Computed values

formula	space group	functional	spectral width of the indefinite-permittivity range [eV]	⟨ε2^inter⟩ (800–2500 nm)
orthorhombic Ni₁₂GaB₅	Immm	r2SCAN	0.00	58
hexagonal Zr₃NiPt₂Zn₃	P-62m	r2SCAN	0.00	39
trigonal ZrAu₆Al₂	P-3m1	r2SCAN	0.00	40
YPd3Zn2	P6/mmm	r2SCAN	0.00	35
monoclinic AgZn₃Al₄	C2/m	r2SCAN	0.00	82
hexagonal YCuGa	P6₃/mmc	r2SCAN	0.00	27
tetragonal SrPdCuP₂	I-4m2	r2SCAN	0.15	7.7
rhombohedral Sc₃CF₃	R-3	r2SCAN+rVV10	0.36	5.1
tetragonal CaPdIn₅	P4/mmm	r2SCAN	0.00	50
tetragonal ordered Hf₁.₅Zr₀.₅Rh	P4/mmm	r2SCAN	0.00	47
hexagonal HfBeB	P-6m2	r2SCAN	0.00	14
tetragonal LaScAu₂	P4/mmm	r2SCAN	0.00	33
tetragonal CaIrN	P4₂/mmc	r2SCAN	0.35	16
monoclinic BaMg₃Ag₂	C2/m	r2SCAN	0.00	44
tetragonal Ca₄Mg₃Au	P4/mmm	r2SCAN	0.00	12
monoclinic Mo₂Ni₅Pt₂	C2/m	r2SCAN	0.00	68
tetragonal YMg₈Ni₄	I4/mmm	r2SCAN	0.00	44
PtCuGa2	P-1	r2SCAN	0.00	45
tetragonal Sc₄ZrIr₅	P4/mmm	r2SCAN	0.00	41
tetragonal CaScRh	P4/nmm	r2SCAN	0.00	36
rhombohedral SrCu₂Zn	R-3m	r2SCAN	0.00	24
monoclinic Pd₂ZnAl₈	C2/m	r2SCAN	0.00	53
orthorhombic CaIn₂Bi₂	Cmcm	r2SCAN+rVV10	0.00	52
hexagonal BaZn₅	P6/mmm	r2SCAN	0.00	37
monoclinic Au₄GaBi₅	C2/m	r2SCAN+rVV10	0.00	65
Mg2NiSn2	I41/amd	r2SCAN	0.00	49
Y4Pt2Zn5	P2/m	r2SCAN	0.00	42
Ta3W2Rh	P4/mmm	r2SCAN	0.00	52
In6Ga2Bi	C2/m	r2SCAN	0.00	96
orthorhombic Ba₃Pd₃In	Cmcm	r2SCAN	0.00	32
Hf4C2TeSe	P-6m2	r2SCAN	0.00	30
tetragonal Sr₂MgAu₇	P-4m2	r2SCAN	0.00	31